## ordered ZnS<sub>0.5</sub>Se<sub>0.5</sub> (P3m1, trigonal), at 3 GPa
PBE results
relative volume change: -4.283 %

## Ge<sub>2</sub>SiC (P-6m2, hexagonal), at 6 GPa
rev-vdW-DF2 results
relative volume change: -18.67 %

## Zn<sub>3</sub>Sn<sub>3</sub>As<sub>4</sub> (P-42m, tetragonal), at 1 GPa
PBE results
relative volume change: -2.018 %

## NaLiClI (R3m), at 1 GPa
PBE results
relative volume change: -4.313 %

## WNi<sub>2</sub>CoO<sub>6</sub> (R3, rhombohedral), at 6 GPa
PBE results
relative volume change: -3.477 %

## Sb2Te3 (R-3m), at 6 GPa
PBE+D3(BJ) results
relative volume change: -9.986 %

## CuBiSeO (P4/nmm, tetragonal), at 10 GPa
r2SCAN results
relative volume change: -8.929 %

## MoWS<sub>2</sub>Se<sub>2</sub> (P-6m2, hexagonal), at 2 GPa
PBE+D3(BJ) results
relative volume change: -3.297 %